{"formula": "hcp Cd", "sg": "P6₃/mmc", "case": "(101̄0) in-plane biaxial strain of -1.5%", "xc": "PBEsol", "remark": "doubtful", "largest Cd–ligand distance in the first coordination shell [Å]": 3.214}